Computed values

formula & case & theory & remark & result \\
\hline
α-cristobalite SiO₂(101) with 4.9 × 10¹⁴ F atoms per cm² & ligand transfer F* + Hhfac → hfac* + HF, which hands hfac to a top Si atom (originally bonded to 3 O and 1 F), 1.63 nm² cell & ωB97M-V//r2SCAN+rVV10 & r2SCAN+rVV10 missed its lab check on barriers & forward activation barrier starting from the adsorbed reactant 1.30 eV; transition-state energy relative to the separated reactants 0.78 eV; reverse activation barrier relative to the adsorbed products 0.17 eV; overall barrier including desorption (largest rise from any state to a later one) 1.30 eV \\
(110) surface of silicon with every outermost atom terminated by a single hydrogen atom & etch step (*Si)(*SiH)2SiH + HF(g) → (*SiH)2SiHF + *SiH (HF breaking the Si-Si back bond), 1.25 nm² cell & r2SCAN+rVV10 & this method missed its lab check on barriers & E(TS) − E(adsorbed reactants) 1.82 eV; transition-state energy relative to the separated reactants 1.69 eV; energy barrier for the reverse reaction 2.34 eV \\
amorphous HfO2 with 6.7 OH per nm² & reaction O-H* + ZrCl4 → O-ZrCl3* + HCl, 1.19 nm² cell & rev-vdW-DF2//r2SCAN+rVV10 & r2SCAN+rVV10 missed its lab check on barriers; includes a surface proton's move; one patch of a glass that a learned potential made & ETS − EIS, with the adsorbed state as initial state (IS) 0.93 eV \\
Cl-terminated Si₀.₅Ge₀.₅(100)-(2×1) with one Cl per dimer atom & etch step (*Ge)2(*SiCl)GeCl + HCl(g) → (*Ge)(*SiCl)GeCl2 + *GeH (HCl breaking the Ge-Ge back bond), at the Ge that starts bonded to Cl at 2.16, Ge at 2.44, Ge at 2.45 and Si at 2.47 Å, whose 2.45 Å bond breaks, 1.22 nm² cell & rev-vdW-DF2//r2SCAN+rVV10 & r2SCAN+rVV10 missed its lab check on barriers; a lower path may exist; one random arrangement of the alloy & E(TS) − E(adsorbed reactants) 1.54 eV; transition-state energy relative to the separated reactants 1.39 eV; energy barrier for the reverse reaction 1.12 eV; overall Ea (max. rise from any state to a later state) 1.54 eV \\
amorphous Si3N4 with 4.3 NH2 and 4.3 NH per nm² & reaction triazole → C2H2N3* + H* (by N-H scission, opening one of the surface's Si-N bonds; triazole = 1,2,4-triazole), 1.16 nm² cell & HSE06-D3(BJ)//r2SCAN+rVV10 & r2SCAN+rVV10 missed its lab check on barriers; a lower path may exist; an unconfirmed saddle; its edge-sharing tetrahedra may be unusually reactive; one patch of a glass that a learned potential made; the slab has a lower form & ETS − EIS, with the adsorbed state as initial state (IS) 0.89 eV; transition-state energy relative to the separated reactants -0.23 eV \\
clean Ge(111)-2×2 with adatoms & reaction SiH2Cl2(g) → SiH2Cl* + Cl* (dissociative adsorption; SiH2Cl goes to the Ge rest atom and Cl to the Ge adatom) at an adatom and the nearest rest atom (bare Ge and bare Ge), 1.66 nm² cell & HSE06-D3(BJ)//r2SCAN+rVV10 & r2SCAN+rVV10 missed its lab check on barriers & surface reaction barrier from the adsorbed reactant, E_act 0.46 eV; transition-state energy relative to the separated reactants -0.11 eV; activation energy for the back reaction 1.17 eV; energetic span of the reaction path (largest rise from any state to a later one) 0.46 eV \\
OH-terminated amorphous Al₂O₃ (7.2 OH nm⁻²) & reaction C4H12NSi* + H2O → C4H13NOSi + H* at a full inhibitor layer of bis(dimethylamino)dimethylsilane (bound by SiMe2(NMe2)2 + H* → SiC4H12N* + C2H7N; 1.8 per nm²), 1.11 nm² cell & r2SCAN+rVV10 & this method missed its lab check on layers' densities and losses; a higher saddle may lie on the way; one patch of a glass that a learned potential made; the slab has a lower form & ETS − EIS, with the adsorbed state as initial state (IS) 1.95 eV; transition-state energy relative to the separated reactants 1.07 eV \\